Simulation summary

La₆Co₂Ni (space group P-31m)
functional: SOGGA
volume per atom: 29 Å³/atom

Sc₃TeS₂ (space group P-3m1), under biaxial strain of -0.75% in the (0001) plane
functional: r²SCAN+D3(BJ)
theoretical electronic band gap: 0.0 eV

MgFe₆As₄ (space group P-6m2)
functional: DFT (PBEsol)
theoretical electronic band gap: 0.0 eV

Y₂Hf₂Rh₃ (space group R-3m)
functional: WC
theoretical electronic band gap: 0.0 eV